- Ca₂Ga₄InPt₃ (C222), Zn_Ga center (site 1 of 3), 1 in every 12 substituted: optB88-vdW density of states N(E) averaged over approximately E_F ± 0.4 eV 0.446 states/eV per atom
- (101̄0) CoGaY surface (P6̄2m), 17.9 Å thick film: BLYP density of states N(E) averaged over approximately E_F ± 0.2 eV 0.823 states/eV per atom